r2SCAN meta-GGA predicts that the (100) surface of TiNb3C2N2 (I4/mmm) (6.6 Å film) has an average DOS within approximately ±0.2 eV of the Fermi level of 0.401 states/eV per atom.